At the GGA-PBEsol level, rhombohedral La2AlTe [R-3m] shows a V/N of 32.0 Å^3/atom.
According to PBE+U, triclinic V4Zn2O9 [P1] has a V/N of 10.7 Å^3/atom.
According to MACE-MPA-0 (machine-learned potential), monoclinic KNaZn3O4 [Cm] (remark: without LO-TO splitting) has a maximum zone-center phonon frequency (no LO-TO splitting) of 575 cm-1.
According to PBEsol+DMFT, orthorhombic TiCoSi [Pnma] (at 8 GPa) has a maximum long-time d-shell magnetic moment in the paramagnetic phase of 0.134 Bohr magnetons, a max. instantaneous d moment of 1.615 Bohr magnetons and a mass enhancement m*/m of 1.238.
At the GGA-PBEsol level, orthorhombic Ag2SiSe3 [Cmc21] shows a calculated minimum direct band gap of 0.668 eV.
According to PET-OMAD-S+D3(BJ) (machine-learned potential), tetragonal CHN [I4mm] (at 1.5 GPa) has a lowest zone-centre optic mode frequency (negative when imaginary) of 249.5 cm-1.
At the r2SCAN meta-GGA level, In3Ga3P2As4 [P3m1] (+1.6% biaxial strain in the (11-20) plane) shows a lattice parameter a of 4.142 Å, a lattice parameter c of 20.65 Å, a density of 5.017 g/cm³, a mean NN distance of 2.499 Å, a distance from gallium to the closest atom in its first coordination shell of 2.394 Å and a first-shell Ga bond distance (max.) of 2.530 Å.
At the PET-OMAD-S (machine-learned potential) level, tetragonal Zr2Ti4TaMoGe4 [I4mm] shows an isotropic shear modulus μ (Hill approximation) of 52.22 GPa, an E_Hill of 139.9 GPa, an elastic stiffness coefficient c11 of 270.1 GPa, an elastic stiffness coefficient c12 of 54.60 GPa, an elastic stiffness coefficient c13 of 97.15 GPa and an elastic stiffness coefficient c33 of 278.2 GPa.
At the rVV10 level, C9H5F3MoO3 [P1] (at 8 GPa) (remark: doubtful) shows a hole effective mass (harmonic mean over directions) of 5.000 m_e.
According to r2SCAN meta-GGA, tetragonal PtPd2Al [P4/mmm] has a V/N of 14.6 Å^3/atom.
At the rVV10 level, Ag2IrBr6 [R-3] (on the lattice of Ag2IrCl6) shows a DOS within ~0.2 eV of E_F of 0.746 states/eV per atom, an isotropic shear modulus μ (Hill approximation) of 16.15 GPa, an E_Hill of 45.02 GPa, an elastic stiffness coefficient c11 of 95.09 GPa, an elastic stiffness coefficient c12 of 61.66 GPa and an elastic stiffness coefficient c13 of 60.08 GPa.
According to PET-OMat-S (machine-learned potential), cubic nickel monogermanide [P213] has a formation enthalpy of -0.17 eV atom⁻¹.
At the DFT-LDA level, cubic NaReF6 [Fm-3m] shows a net spin moment of 0.25 Bohr magnetons per atom.
According to PET-OMat-S (machine-learned potential), orthorhombic SmAgGe [Cmc21] has a V/N of 22.4 Å^3/atom.
According to GGA-PBEsol, rhombohedral Ta3Ru4Zn [R-3m] (cell parameters taken from V3Ru4Zn) has a calculated VBM–CBM gap of 0.00 eV.
According to vdW-DF-cx, tetragonal Zr3Co2Cu [P4/mmm] has a DOS within ~0.2 eV of E_F of 0.984 states/eV per atom.
According to GGA-PBEsol, rhombohedral Ge5Si5C4 [R3m] (at 8 GPa) has a DOS within ~0.4 eV of E_F of 0.234 states/eV per atom.
According to GGA-PBEsol, orthorhombic Na2TlBr3 [Immm] has a density of 4.593 g/cm³, a mean NN distance of 2.980 Å, a lattice parameter a of 4.288 Å, a cell parameter along the b axis of 6.281 Å, a lattice parameter c of 13.16 Å and a mean distance d_avg of the 6 nearest atoms from the Na site of 3.041 Å.
At the GGA-PBEsol level, tetragonal UFe4Si4 [I4/m] (+2.4% equibiaxial strain in (001)) (remark: not the ground state) shows a net spin moment of 0.26 Bohr magnetons per atom.
At the r2SCAN meta-GGA level, tetragonal Sc2Hf5ZrN8 [I4/mmm] (-2% equibiaxial strain in (110)) shows a V/N of 11.1 Å^3/atom.
At the HSE06+D3(BJ) level, monoclinic V2Sn2S5Se3 [Pm] shows a calculated VBM–CBM gap of 0.00 eV.
At the GGA-PBEsol level, CsHI2 [I4/mcm] (-1.5% uniaxial strain along [100], other dimensions held) shows a calculated VBM–CBM gap of 3.72 eV.
At the r2SCAN meta-GGA level, tetragonal W2MnRu3 [P4/mmm] (remark: not the ground state) shows a DOS within ~0.2 eV of E_F of 0.840 states/eV per atom and a spin polarization near the Fermi level of 24.99 %.
At the HISS level, tetragonal ScCoGa5 [P4/mmm] shows a DOS within ~0.2 eV of E_F of 0.217 states/eV per atom.